DFT results

At the r2SCAN level, a 2D sheet of 1T-vanadium disulfide (4 layers) shows a mean density of states in a window of roughly ±0.2 eV centred on EF of 0.734 states/eV per atom.